compound	symmetry	case	method	remark	result
gaseous GaMe(NH2)2	-	name: diamido(methyl)gallium	binary-encounter-Bethe (BEB) theory on G0W0 levels//ωB97X-D3(BJ)	not checked against measurements	electron-impact TICS at 70 eV 12.0 Å²; electron-impact TICS at 100 eV 11.8 Å²; electron-impact TICS at 200 eV 9.68 Å²; electron-impact TICS at 500 eV 5.99 Å²; electron-impact TICS at 1000 eV 3.75 Å²
non-crystalline HfO2 layer over a non-crystalline In3GaZn2O8 underlayer	-	O atom (bonded to 3 Hf at 2.06 to 2.18 Å; 2.5 Å from the defect's centre; 0.8 Å into the amorphous HfO2 from the interface) at N on O's site with added H (charge 0; 0.9 Å into the amorphous In3GaZn2O8 from the interface) in a stack	HSE06 ΔSCF	atoms' shifts narrowly missed their lab check; one small model of the interface	O 1s chemical shift from the average binding energy in the bulk-like region of the amorphous HfO2 in the absence of the defect 0.08 eV
lone Cr adatom on stepped Ir(111) at the B step (triangular microfacet)	-	-	transition-state theory on r2SCAN+rVV10	this method missed its lab check on barriers; the search for paths was incomplete; a saddle lies slightly off the traced path	k_edge per path for hopping along the step foot (T = 25 °C) 250000 s⁻¹; k_edge per path for hopping along the step foot (T = 100 °C) 5.9e+06 s⁻¹; k_edge per path for hopping along the step foot (T = 250 °C) 2.2e+08 s⁻¹; k_edge per path for hopping along the step foot (T = 400 °C) 1.6e+09 s⁻¹
silicon (111) surface with one OH bonded to every outermost atom	-	C atom (in C2H6In; bonded to 3 H and In; one of 2 alike) of reacted InMe3 (split into C2H7InO (with OH from the slab, with no bond to the surface) and CH3 (on Si)), adsorption density 0.87 nm⁻²	PBEsol ΔSCF on r2SCAN+rVV10 geometries	not checked against measurements; an idealized termination; other products may be lower	C 1s binding energy shift with respect to C bound to 3 H and one In in gaseous trimethylindium -0.41 eV
monoclinic HfO2	-	substitutional lanthanum on the hafnium site paired with the lithium interstitial (La_Hf–Li_i), charge +2, spin 1, about C1 symmetry, nucleus: Hf with 7 O at 2.01 to 2.38 Å and 1 Li at 2.78 Å, 3.96 Å from the atom with the most spin	HSE06	the isotropic part lacks core polarization	smallest-magnitude principal value of the ¹⁷⁷Hf hyperfine tensor -12.1 MHz; intermediate-magnitude principal value of the ¹⁷⁷Hf hyperfine tensor -13.1 MHz; ¹⁷⁷Hf A-tensor eigenvalue of largest magnitude -14.1 MHz
Al-substituted cubic ZnS (F-43m) ([Al] = 1.6×10²¹ cm⁻³, 6.25% of Zn sites)	-	r2SCAN cell size and shape kept as before doping, periodically spaced neutral dopants, local point group -43m	r²SCAN	not checked against measurements	⟨d_NN⟩ around Al 2.279 Å; Al off-center displacement 0.00 Å; average distance from the original host atom to its nearest neighbors before substitution 2.334 Å
out-diffusion of N at the γ-TiAl(110) surface terminated by Al	-	indices of the four-atom cell, the most weakly bound atom of an adsorbed layer of 4.4 N atoms/nm² (3 per cell), with the others left on the surface, from its most stable site up to 2.15 Å deep to that on the surface	RPBE on rescaled rev-vdW-DF2 geometries	not checked against measurements; the shallow and deep sites lie at nearly one depth	energy barrier for the entire pathway, neglecting zero-point vibrational energy 1.68 eV
the product complex of the gas-phase protolysis Rh(EtCp)(chd) + HCl → Rh(chd)Cl + EtCpH	-	singlet; EtCpH: 1-ethylcyclopentadiene, chd: 1,3-cyclohexadiene	ωB97X-D3(BJ)	-	length of the Rh–C bond that is cleaved in the reaction 2.14 Å; bond order (Mayer) of the Rh–C bond broken on going from reactants to products 2.01; length of the H–Cl bond that is cleaved in the reaction 2.49 Å; bond order (Mayer) of the H–Cl bond broken on going from reactants to products 0.02; r(Rh–Cl) for the bond made in the reaction 2.41 Å; Mayer bond order of the Rh–Cl bond formed in the reaction 0.72
sodium adatom on rhodium (110)	-	-	transition-state theory on RPBE with PBEsol's prefactor	the same calculation in r2SCAN+rVV10 missed its lab check on barriers	per-path rate constant for hopping in the lowest-barrier direction at 25 °C 3.7e+10 s⁻¹; per-path rate constant for hopping in the lowest-barrier direction at 100 °C 8.1e+10 s⁻¹
elementary step Hf(NH2)F2* + H* → Hf(NH2)F* + HF* on Hf/N-terminated HfN(100)	-	-	optB88-vdW//rev-vdW-DF2	the same calculation in rev-vdW-DF2 missed its lab check; freeing the products takes more than this barrier; only an estimate, as no saddle converged; a reactant or product has no intact minimum	E_act vs. separately adsorbed reactants 2.73 eV
Langmuir–Hinshelwood step N2H4* + Cl* → NH2NH* + HCl* on the (0001) surface of Ru precovered with 5.9 Cl per nm²	-	cell cross-section 1.02 nm^2	RPBE//rev-vdW-DF2	-	E_act vs. separately adsorbed reactants 1.75 eV; reverse barrier referenced to the products adsorbed separately 0.77 eV
bare β-Ga2O3(010)	-	F atom (bonded to Mo, and to Ga of the surface; one of 3 alike) of intact adsorbed MoF6, coverage 0.73 per nm²	r2SCAN ΔSCF on r2SCAN+rVV10 geometries	not checked against measurements; the surface is metastable, as it has a lower form; partly dissociated, with a bond stretched by over 18%; at best metastable, as a reacted form is lower; a bond of the surface opens	F 1s binding energy shift relative to F bonded to Mo in gas-phase MoF6 -2.11 eV; F 1s CLS in the initial-state approximation, relative to F bonded to Mo in isolated MoF6 molecules -1.25 eV; F 1s BE shift due to final-state effects, referenced to F bound to Mo in MoF6 vapor -0.86 eV
As-substituted β-Ga2O3 (C2/m, As on Ga sites, As/(As+Ga) = 8.33 at.%, 3.2×10²¹ cm⁻³)	-	periodic neutral impurity centers of C_1h symmetry, 6 O in the first coordination shell, pristine r2SCAN lattice vectors, non-SOC calculation	HSE06 on r2SCAN geometries	not checked against measurements; the conduction band edge is ill-defined	shift of the lowest split CBM level upon doping -2.729 eV; spectral weight (split conduction band edge, lowest level) 30 %; doping-induced shift of the second-lowest level of the split conduction band edge 0.628 eV; spectral weight (split conduction band edge, 2nd-lowest level) 68 %
zinc-blende ZnSe	F-43m	Sc on Zn's site, charge +1, atom: Zn with 4 Se at 2.43 to 2.50 Å, 4.1 Å from the defect	PBEsol ΔSCF on r2SCAN geometries	such values missed their lab check, which had only other elements	Zn 2p core-level shift relative to the perfect crystal 0.36 eV
amorphous In-Zn-O with In:Zn = 1:2	-	O atom (bonded to 2 In and 2 Zn; 2.70 Å from the defect) at interstitial H (charge -1; as H on metal; nearest metals In at 1.9 Å, In at 2.0 Å, Zn at 2.8 Å, In at 2.9 Å and Zn at 3.1 Å)	r²SCAN	such values missed their lab check; a learned potential made the glass; usually not the lowest form at this charge	electric quadrupole coupling constant C_Q of the O-17 nucleus -2.43 MHz; quadrupolar asymmetry 0.68
beryllium-doped 4H-SiC (P6_3mc) containing 3.0×10²¹ cm⁻³ of substitutional Be_C (6.25% of that sublattice)	-	ordered neutral k-site dopants, 4 Si neighbors, undoped-host lattice (r2SCAN), site sym. 3m, w/o SOC	r²SCAN	not checked against measurements; another form is close in energy, and other methods may prefer it; the valence band edge is ill-defined	calculated mean energy of the third-lowest majority-spin impurity band in the gap above the valence band edge 1.35 eV; calculated bottom of the third-lowest majority-spin impurity band in the gap (above the valence band edge) 0.77 eV; calculated top of the third-lowest majority-spin impurity band in the gap (above the valence band edge) 2.05 eV; band filling of the third-lowest majority-spin defect band in the gap 33 %; share on Be of the third-lowest majority-spin impurity band in the gap 30 %; share on Be's neighbors of the third-lowest majority-spin impurity band in the gap 36 %
4H-SiC(0001) fully OH-covered, one OH per top Si atom	-	reaction O-H* + TiCl4 → O-TiCl3* + HCl (first ligand exchange), slab area 0.98 nm² per cell	transition-state theory on HSE06-D3(BJ)//r2SCAN+rVV10	r2SCAN+rVV10 missed its lab check on barriers; a higher saddle may lie on the way; on the hexagonally stacked one of this polytype's two terraces	log10 of the reaction rate per free site (s⁻¹) from the gas phase at 1 Torr and 100 °C -3.6; log10 of the reaction rate per free site (s⁻¹) from the gas phase at 1 Torr and 200 °C -2.9; log10 of the reaction rate per free site (s⁻¹) from the gas phase at 1 Torr and 300 °C -2.5; log10 of the reaction rate per free site (s⁻¹) from the gas phase at 1 Torr and 400 °C -2.1; log_10 k(100 °C) for barrier crossing by the adsorbed reactant (k in s⁻¹) 1.2; log_10 k(200 °C) for barrier crossing by the adsorbed reactant (k in s⁻¹) 3.2
amorphous Ga-Zn oxide (Ga:Zn = 1:5)	-	O atom (bonded to 4 Zn; 3.99 Å from the defect) at an O vacancy holding one H (charge -1; as H on metal; the missing O was bonded to 5 Zn; nearest metals Zn at 2.0 Å, Zn at 2.0 Å, Zn at 2.2 Å, Zn at 2.4 Å and Zn at 2.5 Å)	HSE06 on r2SCAN geometries	such values missed their lab check; a learned potential made the glass; it may ionize in a larger cell; metals trap two of the electrons, and in HSE06 such forms are almost never as stable as charge +1	electric quadrupole coupling constant C_Q of the O-17 nucleus 2.32 MHz
α-cristobalite SiO2(101) at a hydroxyl coverage of 4.9 nm⁻² (one OH per silanol Si)	-	reaction O-AlMe(OiPr)* + NH2 → O-Al(OiPr)(CH2)* + NH3 (hydrogen abstraction by a radical; following O-H* + AlMe2(OiPr) → O-AlMe(OiPr)* + CH4; the grafted Al is bonded to one O and one OH of the surface), slab area 1.63 nm² per cell	transition-state theory on r2SCAN+rVV10	not checked against measurements; a higher saddle may lie on the way; a lower path may exist; depends by tenths of an eV on whether the radical is hydrogen-bonded; depends on whether the radical takes a hydrogen bond	log_10 k(100 °C) for barrier crossing by the adsorbed reactant (k in s⁻¹) 2.8; log_10 k(200 °C) for barrier crossing by the adsorbed reactant (k in s⁻¹) 5.2
AlEt3 adsorbed on hydroxylated bixbyite Y2O3(111), with 3.1 bridging OH per nm²	-	molecular adsorption, coverage 0.52 nm⁻²	r2SCAN+rVV10	-	E_def(surface) 0.44 eV; adsorbate strain energy (distortion/interaction analysis) 0.91 eV; ΔE_int of the deformed adsorbate and slab -4.26 eV; E_ads,nl (nonlocal dispersion part of the adsorption energy) -0.59 eV
indium phosphide (InP)	F-43m	ordered alloy with silicon at a site fraction x = 1/8 on the indium sublattice, In7SiP8 (F-43m), uncharged cell, stretched in the [111] direction with all other strains free to relax	r²SCAN	-	true stress at 1% elongation 0.72 GPa; true stress at 2.5% elongation 1.90 GPa; true stress at 5% elongation 4.13 GPa; true stress at 7.5% elongation 6.30 GPa; true stress at 10% elongation 8.33 GPa; true stress at 12.5% elongation 10.0 GPa
rearranged form of fluorinated α-Al2O3(1-102), with terminal F and bridging F, after adsorbing 4.9 HF per nm²	-	removal of one surface atom as AlF3(g), 1.22 nm^2 surface supercell	HSE06//r2SCAN+rVV10	not checked against measurements; a rebuilt layer, which a real surface needn't reach; an upper bound	lowest removal energy found among the sites, with any ligands supplied by the surface 2.58 eV
O-vacancy defect near the interface between SiO2 and Si(001)	-	0.1 Å into the Si from interface 1, total charge +1, reaction: Si-H-Si → Si-Si + H on a nearby anion	HISS	one path at one site in one model; more than one step, with one saddle converged; not checked against measurements	E_TS − E_IS 1.61 eV
the reaction Ni(tmeda)Cl2* → Ni(CH3N(CH2)CH2CH2N(CH3)CH3)Cl2* + H* on Ni/Si-terminated NiSi(111) precovered with 2.6 N(CH3)2 per nm²	-	1.54 nm² cell, tmeda: tetramethylethylenediamine	optB88-vdW//rev-vdW-DF2	the same calculation in rev-vdW-DF2 missed its lab check on clean surfaces' barriers; the barrier may be too low, as DFT didn't follow the whole path; it binds differently on the clean surface	TS energy shift, covered minus clean surface, gas-referenced 0.79 eV